{"compound": "GeNb2GaSb2", "space_group": "P-4m2", "method": "mBEEF", "D(E) averaged from about 0.2 eV below to about 0.2 eV above EF [states/eV per atom]": 0.334}